| formula | system | functional | remark | dopant formation energy with H2O and hexagonal La2O3 as sources and monoclinic HfO2 as sink [eV per La] |
|---|---|---|---|---|
| isolated slab with 6 metal-atom layers built from bulk ferroelectric Pca21 HfO2 in the (100) orientation | polar axis c, 1×2 cell, bare, doped with 1 La for Hf and 1 interstitial H per 51 Å² cell, dopants in the middle layers | one-shot HSE06 on r2SCAN+rVV10 orbitals and geometries | not checked against measurements; the doped film is only metastable | 0.682 |
| t-Hf0.5Zr0.5O2 (101) slab in vacuum (P42/nmc, 6 cation layers) | indexed on a 3.6 × 3.6 × 5.2 Å cell, Hf and Zr in alternate planes, bare, doped with 1 La for Hf and 1 interstitial H per 45 Å² cell, dopants in the middle layers | one-shot HSE06 on r2SCAN+rVV10 orbitals and geometries | not checked against measurements; the doped film is only metastable | 0.175 |